Computed values

Task: estimate the HSE06 result for CuAgCoTi [P4mm, tetragonal] (pressurized to 4 GPa).
Answer: density of states N(E) averaged over approximately E_F ± 0.2 eV 0.662 states/eV per atom and mean Fermi velocity ⟨v_F⟩ 2.685 10⁵ m/s

Task: estimate the PBEsol result for YFe2Ga2C [P4/mmm] (+3% biaxial strain in the (001) plane).
Answer: density of states N(E) averaged over approximately E_F ± 0.2 eV 0.822 states/eV per atom, elastic strain energy 28.42 meV atom⁻¹ and mean in-plane stress σ_∥ (positive = tensile) 10.62 GPa